First-principles data

Li$_{2}$MgMnPd$_{4}$ [R$\bar{3}$m, No. 166], -3.6% (0001) biaxial strain by PBEsol => strain component in the direction normal to (0001) 2.901 %
NbMoCN [R3m, No. 160], -2% (0001) biaxial strain by PBE => strain component in the direction normal to (0001) 1.905 %
Li3N [P6/mmm], +0.5% biaxial strain in the (0001) plane by PBEsol => strain component in the direction normal to (0001) -0.047 %
Pt$_{3}$TeSe$_{5}$ [P3m1, No. 156], +0.8% (0001) biaxial strain by r2SCAN+D3(BJ) => strain component in the direction normal to (0001) -1.780 %
Hf$_{5}$CuSn$_{3}$ [P6$_{3}$/mcm, No. 193], -1% (0001) biaxial strain by PBEsol => strain component in the direction normal to (0001) 0.550 %
Co$_{2}$CrFe$_{3}$O$_{8}$ [R$\bar{3}$m, No. 166], -1.5% (0001) biaxial strain by PBE => strain component in the direction normal to (0001) 1.241 %
ordered Ti$_{0.5}$Zr$_{0.5}$S$_{2}$ [P$\bar{3}$m1, No. 164], +2.4% (0001) biaxial strain by r2SCAN+D3(BJ) => strain component in the direction normal to (0001) -1.118 %
ordered W$_{0.5}$Mo$_{0.5}$Te$_{2}$ [P$\bar{6}$m2, No. 187], -1.6% (0001) biaxial strain by rev-vdW-DF2 => strain component in the direction normal to (0001) 0.844 %